ZrVW2N2 in Amm2 by DFT (PBEsol) => formation energy -0.6 eV/atom
orthorhombic Li3NaK4S2Se2 in Fmm2 by vdW-DF-cx => formation energy -1.3 eV/atom
LaTaAsO in P4/nmm by HSE06 hybrid DFT => formation energy -2.0 eV/atom
tetragonal ordered Cs0.5Rb0.5I in P4/mmm by r2SCAN+D4 (remark: doubtful: it includes the strain energy of another functional's geometry) => formation energy -1.9 eV/atom
AuZnGaSe3 in Cm by PET-MAD-S 1.6 (machine-learned potential) => formation energy -0.5 eV/atom
tetragonal ZnCs2Cl4F in P4/mmm by SevenNet-l3i5 (machine-learned potential) => formation energy -1.6 eV/atom
As3P in P-3m1 by optPBE-vdW => formation energy 0.0 eV/atom
orthorhombic KBa2TaO5 (potassium barium tantalum oxide) in Immm by r2SCAN meta-GGA => formation energy -2.9 eV/atom
tetragonal SrCu2P (strontium copper phosphide) in I-4m2 by DFT (PBEsol) => formation energy -0.4 eV/atom
CaScTaAu2 in I-4m2 by WC => formation energy -0.2 eV/atom
rhombohedral InAg2Sb (indium silver antimonide) in R-3m by r2SCAN meta-GGA => formation energy 0.1 eV/atom
Cd2GeSiAs3P in P1 by WC (remark: doubtful: it includes the strain energy of another functional's geometry) => formation energy -0.1 eV/atom
orthorhombic MnCrB2 (manganese chromium boride) in Amm2 by OFR2 => formation energy -0.5 eV/atom
tetragonal Sr2LiNS in P4/mmm by WC => formation energy -1.2 eV/atom
tetragonal intermetallic Ta2AgGa5 in P4/mmm by BEEF-vdW => formation energy 0.1 eV/atom
rhombohedral BaMgTe2 (barium magnesium telluride) in R-3m by DFT-LDA => formation energy -1.3 eV/atom
rhombohedral Lu2OSeF2 in R-3m by DFT (PBEsol) => formation energy -3.3 eV/atom
CaZnSe2 in R-3m by r2SCAN meta-GGA => formation energy -1.4 eV/atom
MgSn2S3 in Immm by HSE06 hybrid DFT => formation energy -0.7 eV/atom
GeSSe in P21/c by BEEF-vdW => formation energy -0.3 eV/atom
tetragonal CaPb2SbBr2Cl in P4/mmm by optB88-vdW => formation energy -1.1 eV/atom
Sr2Au in Fm-3m by DFT (PBEsol) => formation energy -0.5 eV/atom
Ga2Al2Sb3As in Pmm2 by HSE06 hybrid DFT (remark: doubtful: it includes the strain energy of another functional's geometry) => formation energy -0.3 eV/atom
monoclinic AuInSe4 (gold indium selenide) in C2/m by r2SCAN meta-GGA => formation energy -0.2 eV/atom